DFT results

Within MS0, La$_{2}$Pt (I4/mcm) is found to have an E$_{f}$ of -0.76 eV atom⁻¹.

Ba$_{2}$ClSb (R$\bar{3}$m) was studied in DFT-LDA, where its E$_{f}$ equals -1.71 eV atom⁻¹.

Within r2SCAN meta-GGA, HgCd4Se4Te (Imm2) is found to have an E$_{f}$ of -0.61 eV atom⁻¹.

Br$_{6}$Li$_{2}$Th (P$\bar{3}$1m) was studied in SCAN (remark: doubtful: it includes the strain energy of another functional's geometry), where its E$_{f}$ equals -1.98 eV atom⁻¹.

Ba$_{2}$P$_{2}$Zn (Ibam) was studied in PET-MAD-S 1.6+D3(BJ) (machine-learned potential), where its E$_{f}$ equals -1.15 eV atom⁻¹.

Within r2SCAN+rVV10, Ni8AgAu (P2/m) is found to have an E$_{f}$ of 0.18 eV atom⁻¹.

Within r2SCAN+rVV10, NbPtS$_{3}$Se (P3m1) is found to have an E$_{f}$ of -0.81 eV atom⁻¹.

CGe$_{3}$O$_{8}$ (C2) was studied in DFT (PBEsol), where its E$_{f}$ equals -1.46 eV atom⁻¹.